DFT results

Calculations on tetragonal ZnRuZr2 (P4/mmm) with r2SCAN+rVV10 yield a cell volume per atom of 17.7 Å³/atom.

Calculations on cubic Cu4HgHf (F-43m) with WC yield an E_form of -0.32 eV per atom.

Calculations on SrCu2In5 (C2/m) with HSE yield a mean density of states in a window of roughly ±0.2 eV centred on E_F of 0.267 states/eV per atom.

With PBEsol+DMFT, we obtain for FeBe3 (P4/mmm) (-1.6% uniaxial strain along [110]) (remark: not the ground state) a max. long-lived d moment (PM state) of 0.756 μ_B, a largest instantaneous d-shell magnetic moment of 1.661 μ_B and a quasiparticle mass renormalisation of 2.300.